Computed values

## palladium monosilicide (Pnma), Si excess of 0.2 at.%
PBEsol + transition-state theory with r2SCAN vibrations results
remark: the same calculation in r2SCAN missed its lab check on diffusion in compounds; a lower path may exist
activation energy for net-transport (non-tracer) diffusion of Pd along the c axis at 300 °C: 2.26 eV
log10 of the mass-transport (non-tracer) diffusion coefficient of Pd along the c axis in cm²/s at 100 °C: -34.1
log10 of the mass-transport (non-tracer) diffusion coefficient of Pd along the c axis in cm²/s at 300 °C: -23.7
log10 of the mass-transport (non-tracer) diffusion coefficient of Pd along the c axis in cm²/s at 400 °C: -20.7

## Pd2Al3 (P-3m1), at stoichiometry
RPBE + transition-state theory with r2SCAN vibrations results
remark: the same calculation in r2SCAN missed its lab check on diffusion in compounds; a lower path may exist
local Arrhenius slope −k_B ∂ln D/∂(1/T) at 300 °C for net-transport, non-tracer D of Pd within the basal plane: 2.37 eV
log10 D of Pd (D in cm²/s, net transport, not tracer) at 100 °C, perpendicular to the c axis: -31.7
log10 D of Pd (D in cm²/s, net transport, not tracer) at 300 °C, perpendicular to the c axis: -20.6
log10 D of Pd (D in cm²/s, net transport, not tracer) at 400 °C, perpendicular to the c axis: -17.5